With r2SCAN+rVV10, we obtain for amorphous gallium-germanium-tellurium (8 at.% Ga, 26 at.% Ge and 66 at.% Te) (remark: a learned potential made the glass) a density of 5.396 g/cm³, a modulus of elasticity of 22.7 GPa, an average coordination number of 2.78, a mean nearest-neighbour bond distance of 2.672 angstrom and a formation energy per atom of -0.0127 eV per atom.
With r2SCAN+rVV10, we obtain for amorphous Ti-Al-La-O (cation ratio Ti:Al:La = 63:24:13) (remark: a learned potential made the glass) a density of 4.221 g/cm³, a modulus of elasticity of 126 GPa, an average cation CN of 5.75, a mean nearest-neighbour bond distance of 2.026 angstrom and a formation energy per atom of -3.37 eV per atom.
Calculations on amorphous Al-Ti-Si-O (cation ratio Al:Ti:Si = 53:36:11) with r²SCAN (remark: a learned potential made the glass) yield a static dielectric constant of 12.3.
Calculations on amorphous Hf33.7Ba6.9O29.7N29.7 with r2SCAN with HSE06's shift (remark: a learned potential made the glass) yield a calculated Tauc optical gap of 3.01 eV and a n at 633 nm of 2.384.
With r2SCAN+rVV10, we obtain for amorphous AgSe4 (remark: a learned potential made the glass) a density of 5.375 g/cm³, a modulus of elasticity of 22.4 GPa, an average coordination number of 3.15, a mean nearest-neighbour bond distance of 2.569 angstrom and a formation energy per atom of 0.0619 eV per atom.
Calculations on amorphous Hf-Ta-Al-O (cation ratio Hf:Ta:Al = 61:33:6) with r2SCAN with HSE06's shift (remark: a learned potential made the glass) yield a calculated Tauc optical gap of 4.99 eV and a n at 633 nm of 2.090.
With r²SCAN, we obtain for amorphous Zn-In-Si-Mg-O (cation ratio Zn:In:Si:Mg = 46:26:15:13) (remark: a learned potential made the glass) a static dielectric constant of 13.2.
With r2SCAN+rVV10, we obtain for amorphous In-Ga-Zn-W-O (cation ratio In:Ga:Zn:W = 39:29:19:13) (remark: a learned potential made the glass) a density of 6.299 g/cm³, a modulus of elasticity of 93.7 GPa, an average cation CN of 4.97, a mean nearest-neighbour bond distance of 2.015 angstrom and a formation energy per atom of -1.90 eV per atom.
With r2SCAN+rVV10, we obtain for amorphous C69H31 at 2.788 g/cm³ (remark: a learned potential made the glass) a modulus of elasticity of 543 GPa, an average coordination number of 3.76, a mean nearest-neighbour bond distance of 1.501 angstrom, a formation energy per atom of 0.364 eV per atom and a scalar pressure of 32 GPa.
With r²SCAN, we obtain for amorphous Si73Ca18P9 oxide (remark: a learned potential made the glass) a static dielectric constant of 5.48.
Calculations on amorphous Sc-doped Ta2O5 (24 cation % Sc) with r²SCAN (remark: a learned potential made the glass) yield a static dielectric constant of 21.5.
With r²SCAN, we obtain for amorphous ITZO (Sn:In:Zn = 44:39:17) (remark: a learned potential made the glass) a static dielectric constant of 16.4.
With r²SCAN, we obtain for amorphous Ta51Mg25Hf24 oxide (remark: a learned potential made the glass) a static dielectric constant of 18.3.
With r2SCAN with HSE06's shift, we obtain for amorphous germanium-antimony-selenium (29 at.% Ge, 22 at.% Sb and 49 at.% Se) (remark: a learned potential made the glass; this method failed a lab check: Tauc gap, between like materials) a calculated Tauc optical gap of 0.934 eV.
With r²SCAN, we obtain for amorphous Ge33Se50Te17 (remark: a learned potential made the glass) a static dielectric constant of 11.0.
Calculations on amorphous Ge15As12In7Se66 with r2SCAN+rVV10 (remark: a learned potential made the glass) yield a density of 4.405 g/cm³, a modulus of elasticity of 16.6 GPa, an average coordination number of 2.66, a mean nearest-neighbour bond distance of 2.445 angstrom and a formation energy per atom of -0.199 eV per atom.